Q: What does DFT-LDA give for AgCu₃Ni₂Sn₂ in Amm2 (ε_biax = +3% in the (010) plane)?
A: The density of states within about 0.2 eV of the Fermi energy is 0.478 states/eV per atom.

Q: What does DFT (PBE) give for rock-salt HfN in Fm-3m?
A: The density of states within about 0.2 eV of the Fermi energy is 0.313 states/eV per atom and the Fermi-surface average of vF is 10.64 10⁵ m/s.

Q: What does r2SCAN meta-GGA give for ZrHf₃Si₄ in Pm?
A: The density of states within about 0.2 eV of the Fermi energy is 0.219 states/eV per atom.

Task: estimate the optB88-vdW result for cubic perovskite SrTaO₃ in Pm3̄m.
Answer: density of states within about 0.2 eV of the Fermi energy 0.233 states/eV per atom, G_Hill 89.68 GPa, VRH Young's modulus 232.4 GPa, elastic stiffness coefficient c11 391.4 GPa, elastic stiffness coefficient c12 88.81 GPa and elastic stiffness coefficient c44 62.30 GPa

Task: estimate the r2SCAN meta-GGA result for TaTiN in P4/nmm.
Answer: density of states within about 0.2 eV of the Fermi energy 0.829 states/eV per atom

Task: estimate the optB86b-vdW result for GePbCSn in Pmm2.
Answer: density of states within about 0.2 eV of the Fermi energy 0.351 states/eV per atom and Fermi-surface average of vF 6.256 10⁵ m/s

Q: What does r2SCAN meta-GGA give for VNbCN in P3m1 (ε_biax = -1.5% in the (0001) plane)?
A: The density of states within about 0.2 eV of the Fermi energy is 0.466 states/eV per atom, the Fermi-surface average of vF is 3.644 10⁵ m/s, the total energy per atom referenced to zero strain is 10.13 meV per atom and the ⟨σ∥⟩ (tension positive) is -10.95 GPa.

Task: estimate the DFT (PBEsol) result for PbTiN2 in R-3m.
Answer: density of states within about 0.2 eV of the Fermi energy 0.162 states/eV per atom and Fermi-surface average of vF 3.055 10⁵ m/s